DFT results

[r2SCAN+rVV10] lanthanum monoarsenide (LaAs) [Pm-3m] (remark: elastically unstable): C11 = 143 GPa, C12 = 40.2 GPa, C44 = -13.7 GPa
[r²SCAN] PtGaSn [F-43m]: atomic volume = 20.0 A^3/atom
[r2SCAN+rVV10] LaAuBi [C2/m]: per-atom electron population of the occupied Bi(6s) states = 1.7, Bi 6s-band center vs. E_F (occupied states) = -11.29 eV, per-atom electron population of the occupied Bi(6p) states = 3.6, Bi 6p-band center vs. E_F (occupied states) = -2.78 eV
[r²SCAN] YRuZn [Imma]: ρλ figure of merit along the worst transport axis = 14.0 ×10⁻¹⁶ Ω m², current spin polarization = -18 %
[r²SCAN] Mg5Ga2 [C2/c]: color coordinate L* = 89, CIELAB a* = -2, CIELAB b* = -1, C* (CIELAB color) = 2
[r2SCAN+rVV10] Ag2CuTeSe4 [I-4]: ε_2^inter(0.5 eV) = 10, ε_2^inter(0.75 eV) = 5.1, ε_2^inter(1 eV) = 6.8, ε_2^inter(1.25 eV) = 7.1, ε_2^inter(1.5 eV) = 18, ε_2^inter(2 eV) = 12
[r2SCAN+U+rVV10] BaCuCo2Cl8 [P-1]: magnetization M = 0.42 μB per atom
[r²SCAN] V3Ir2Ga3 [P-62m]: Ga quadrupolar coupling constant C_Q (absolute value) = 33.6 MHz, maximum gallium nuclear quadrupole resonance (NQR) frequency = 17.2 MHz
[r²SCAN] CoCu [R-3m]: width of the hyperbolic region = 0.00 eV, mean interband ε″ (800–2500 nm) = 36
[HSE] beta-pyrochlore KOs2O6: maximum absolute local magnetic moment on Os (atomic-sphere integration) = 0.98 μB
[r2SCAN+SOC] CsRbCl6 [P2/m]: VB spin splitting = 0.00 meV, spin-splitting parameter α of the valence band = 0.00 eV Å, spin splitting of the conduction band = 0.00 meV, spin-splitting coefficient α for conduction electrons = 0.00 eV Å
[r2SCAN shifted to the HSE06 gap] tetragonal strontium tungsten oxide: n_o(589 nm) = 1.95, c-axis refractive index at 589 nm = 1.92; vs measured: refractive index = 1.8618 (at 589 nm, in the basal plane), refractive index = 1.8719 (at 589 nm, along c)